Q: What does r2SCAN meta-GGA give for F substituting for O next to Ge substituting for Zr in monoclinic ZrO<sub>2</sub> (q = +1, 3-fold coordinated O site, host O–Zr bond lengths 2.05–2.16 Å) (remark: such values missed their lab check)?
A: The O 1s XPS binding energy shift from the pristine host (initial-state approximation, one atom 3.4 Å away from the defect center) is 0.11 eV, the O 1s XPS binding energy shift from the pristine host (initial-state approximation, one atom 3.6 Å away from the defect center) is 0.09 eV, the O 1s XPS binding energy shift from the pristine host (initial-state approximation, one atom 3.7 Å away from the defect center) is 0.20 eV, the initial-state E<sub>B</sub>(defective) − E<sub>B</sub>(pristine) for O 1s, averaged over 2 atoms 3.8 Å from the defect center is 0.16 eV and the O 1s XPS binding energy shift from the pristine host (initial-state approximation, one atom 4.3 Å away from the defect center) is 0.31 eV.